Simulation summary

formula, symmetry, case, method, remark, result
β-silicon nitride, "P6_3/m, #176", "Hf-O pair (Hf_Si–O_i), charge 0", r²SCAN, such values missed their lab check, "initial-state N 1s core-level shift ΔE_B with respect to the perfect crystal for the atom at 3.2 Å from the defect centre 0.23 eV; ΔE_B(N 1s) relative to the perfect crystal (initial state, mean of 2 atoms 3.5 Å from the defect centre) -0.02 eV; initial-state N 1s core-level shift ΔE_B with respect to the perfect crystal for the atom at 3.7 Å from the defect centre 0.54 eV; initial-state Si 2p core-level shift ΔE_B with respect to the perfect crystal for the atom at 3.7 Å from the defect centre 0.15 eV; initial-state Si 2p core-level shift ΔE_B with respect to the perfect crystal for the atom at 3.8 Å from the defect centre -0.25 eV; initial-state Si 2p core-level shift ΔE_B with respect to the perfect crystal for the atom at 4.0 Å from the defect centre -0.05 eV"
the aqueous cleavage of the Si-O bond of SiF3-OSi(OH)3 (a cluster model of SiO2) by OH⁻, -, "6 further explicit waters, etchant at 1 mol/L, associative path", ωB97M-V/SMD//B3LYP-D4, this method missed its lab check, Gibbs free energy of activation ΔG‡ at 25 °C for the greatest climb from the reactants or any previously reached minimum 57.0 kJ mol⁻¹; decadic logarithm of the Eyring–Polanyi rate per bond in s⁻¹ at 25 °C with etchant at 1 mol dm⁻³ 2.8
reaction HfCp2* → Hf(Cp)* + (Cp)* on Hf/N-terminated HfN(100), -, -, r2SCAN+rVV10//rev-vdW-DF2, the same calculation in rev-vdW-DF2 missed its lab check; DFT didn't follow the whole path, reaction barrier measured from the adsorbed reactant 1.11 eV
"diamond(100)-(2×1), with one H on each dimer atom, after replacing 1.0 H per nm² by Cl", -, 1.01 nm² cell, r2SCAN+rVV10, this method missed its lab check on level shifts, surface-modification-induced change in vacuum level relative to the electrostatic potential at the slab center 0.41 eV
formation of NO* and N* from N2O* on the Ru(0001) slab with Cp preadsorbed at a surface density of 1.9 nm⁻², -, 1.59 nm² cell, harmonic transition-state theory on r2SCAN+rVV10//rev-vdW-DF2, the same calculation in rev-vdW-DF2 missed its lab check on clean surfaces' barriers, "log10 k_fwd (s⁻¹) at 200 °C 11.0; log10 k_fwd (s⁻¹) at 300 °C 11.4; log10 k_fwd (s⁻¹) at 400 °C 11.6; log₁₀(k_−1/s⁻¹), reverse step, per site with θ = 1 for each reacting adsorbate, T = 300 °C -6.9; decadic logarithm of the reactive sticking coefficient at 300 °C in the absence of blocking by the layer 0.0"
Ge(001)-(2×1)-H surface, -, "reaction SiH3CH3(g) + H* → SiH2CH3* + H2(g) (exchange with a surface group; the two bonds swap partners) at a surface Sn atom next to Ge, 2.56 nm² cell", r2SCAN+rVV10, -, Si-Sn internuclear distance across the new bond in the optimized product structure 2.58 Å
m-zirconium dioxide, -, "Sc-Ta pair (Sc_Zr–Ta_Zr), charge 0, atom: Sc with 7 O at 2.06 to 2.39 Å, part of the defect", r2SCAN ΔSCF, "such values missed their lab check, which had only other elements", Sc 2p core-level shift with respect to Sc_Zr in the -1 charge state 0.25 eV; Sc 2p initial-state CLS vs. Sc_Zr (q = -1) 0.24 eV; final-state component of the Sc 2p CLS (vs. Sc_Zr with q = -1) 0.01 eV
"monoclinic HfO2, space group P21/c, with Y on 6.25% and Nb on 6.25% of cation sites", -, "clamped to the polar phase's (001) plane at 0% biaxial strain, in its own lowest orientation, one quasi-random Hf28Y2Nb2O64 cell", GGA-PBEsol, not checked against measurements, theoretical band gap (counting any defect levels) 3.11 eV
a free-standing (010) film of 6 cation layers cut from polar orthorhombic (Pca21) HfO2, -, "polar axis c, with 1 × (O replaced by 2 F) on each face per 26 Å² cell", PBEsol on r2SCAN+rVV10 geometries, not checked against measurements; the bare film is only metastable, "total-energy change per oxygen atom of the bare film replaced by 2 F, with uptake of HF and release of H2O (exothermic if negative) -2.431 eV"
interstitial H in amorphous In-Ga-Sn-Zn oxide (In:Ga:Sn:Zn = 2:1:1:2), -, 145-atom sample no. 4, HSE06 (relaxed in HSE06) + transition-state theory with r2SCAN prefactors, "a learned potential made the glass; the activation energy is too high, to judge by measurements on In-Ga-Zn oxides", "Arrhenius activation energy of the defect diffusivity (q = +1, 100–400 °C) 1.25 eV; log₁₀(D₀ / cm² s⁻¹) for charge state +1, 100–400 °C -1.5"
amorphous SiO2 surface with 4.1 OH groups per nm², -, "loss peak (mostly the C-H stretch of CH bonded to two C and Ru) in the infrared difference spectrum (after less before, reacting groups only, field normal to the surface, 20 cm-1 line width) of the step O-H* + O-Ru(C5H5)* → (O)2Ru* + CpH (earlier: RuCp2 binds at O-H and loses Cp as CpH), 1.5 nm² cell", r2SCAN+rVV10, "such values missed their lab check in r2SCAN+rVV10; one small patch, and a learned potential made the glass; the product may have lower forms", band position (harmonic approximation) 3205 1/cm
alpha-aluminum oxide, "R-3c, #167", "Mg-N pair (Mg_Al–N_O), charge +2, atom: O with 1 N at 1.50 Å, 2 Al at 1.91 to 2.01 Å and 1 Mg at 2.07 Å, 1.5 Å from the defect", PBEsol ΔSCF on r2SCAN geometries, such values missed their lab check, O 1s BE shift vs. pristine crystal 2.93 eV